Calculated properties

| Compound | Space group | Case | Method | Remark | Result |
|---|---|---|---|---|---|
| clean (11-20)-oriented InN surface | - | reaction N2H4(g) → NH2* + NH2* (dissociative adsorption; NH2 goes to the N atom and NH2 to the In atom) at two bonded surface atoms (bare In and bare N), 1.40 nm² supercell | r2SCAN+rVV10 | - | product-state bond length of the newly formed N–N bond 1.46 angstrom; new N-In bond length in the product 2.09 angstrom |
| ferroelectric orthorhombic hafnium oxide | - | O_i-O_i complex, charge -1, spin 1/2, about C1 symmetry, nucleus: O with 1 O at 1.43 Å and 3 Hf at 2.08 to 2.69 Å, part of the defect, 3.0 Å from the atom with the most spin | DD-PBE0 on HSE06 geometries | this charge is never the stable one; the electron may be partly the host's own | isotropic ¹⁷O hyperfine constant A_iso 0.03 MHz; axial component of the ¹⁷O hyperfine tensor, (A∥ − A_iso)/2 -0.37 MHz; CQ(¹⁷O) -17.4 MHz; net spin within the atom's Voronoi cell 0.000 electrons |
| Si0.5Ge0.5(100)-(2×1) fully H-terminated on the dimers, with 6.5 F per nm² on former H sites | - | recoil ejection of F from the surface, primary knock-on atom F in the topmost position, 1 F–Si bond to the slab, directed along the normal toward vacuum, 1.22 nm² cell, 0 K | PBEsol on r2SCAN geometries | not checked against measurements | neutral F removal energy at frozen geometry 6.95 eV |
| Mg/Mg(0001), single adatom at an A-type step | - | - | PBEsol | the same calculation in r2SCAN+rVV10 missed its lab check on barriers | hop barrier on the terrace at the top of the step 0.034 eV; Ea for hopping along the step foot 0.221 eV; E_hop for descent over the step (from the upper edge) 0.145 eV; saddle-point energy for hopping down the step relative to the terrace-diffusion saddle point 0.083 eV; Ea for step descent by exchange (initial state at the upper step edge) 0.000 eV; ESB for descent by exchange (descent transition state relative to terrace transition state) -0.062 eV |
| rutile germanium dioxide | P4_2/mnm | Al_i, charge state +3, free-carrier scattering neglected, defect concentration 1 × 10²⁰ cm⁻³ | HSE06 (partly with r2SCAN force constants) + T-matrix and Boltzmann transport | the same calculation in r2SCAN missed its lab check on dopants that give free carriers; the defect's scattering is probably a little low | mean phonon scattering rate at 1.5 THz due solely to defect-induced IFC changes 4.4 ns⁻¹; mean phonon scattering rate at 2 THz due solely to defect-induced IFC changes 16 ns⁻¹; mean phonon scattering rate at 3 THz due solely to defect-induced IFC changes 100 ns⁻¹; mean phonon scattering rate at 4 THz due solely to defect-induced IFC changes 270 ns⁻¹; mean phonon scattering rate at 6 THz due solely to defect-induced IFC changes 160 ns⁻¹; mean phonon scattering rate at 8 THz due solely to defect-induced IFC changes 150 ns⁻¹ |
| amorphous SiO2 with 2.1 OSiMe3 and 2.1 OH per nm² | - | C atom (in C7H6O; bonded to 3 C) of reacted benzaldehyde (turned into C8H9O (with CH3 from the slab, on Si)), coverage 0.69 per nm² | PBEsol ΔSCF on r2SCAN+rVV10 geometries | its lab check passed, but had no case like this; one small patch, and a learned potential made the glass; the surface is metastable, as it has a lower form; other products may be lower | C 1s core-level binding energy (CLBE, from the surface's pre-adsorption vacuum level, aligned to one measured peak) 289.47 eV |
| sinoite (disilicon dinitride oxide) | - | Cu_Si, net charge -3 e | r2SCAN | such values missed their lab check; the frozen core may make Si's shifts 10 to 20% too large | initial-state chemical shift of the Si 2p binding energy with respect to the defect-free host, averaged over 2 atoms located 2.9 Å from the center of the defect -2.54 eV; initial-state Si 2p core-level binding-energy shift relative to the perfect crystal (single atom 3.0 Å from the defect center, lower value of the 2 inequivalent sites at that distance) -2.61 eV; initial-state Si 2p core-level binding energy shift relative to the pristine crystal, averaged over 2 atoms at 3.0 Å from the defect center (higher value of 2 inequivalent site types at that distance) -2.52 eV; initial-state Si 2p core-level binding-energy shift relative to the perfect crystal (single atom 3.1 Å from the defect center, lower value of the 2 inequivalent sites at that distance) -2.74 eV; initial-state Si 2p core-level binding energy shift relative to the pristine crystal for an atom 3.1 Å from the defect center (higher value of 2 inequivalent site types at that distance) -2.52 eV |
| interstitial O in amorphous Ga-Zn oxide (Ga:Zn = 2:1) | - | at a site where it rests at charge 0 as a peroxide ion, with O bonded to Ga at 1.96 Å, Zn at 2.02 Å, and O bonded to Zn at 1.98 Å, Ga at 1.98 Å, Fermi level at the conduction band minimum, against ½O2 | DD-PBE0 | a learned potential made the glass; not checked against measurements, and a related check on crystals missed; a single hole may be bound too weakly; one site in one model; includes a lasting rearrangement of the glass | formation energy in charge state -1 -0.50 eV |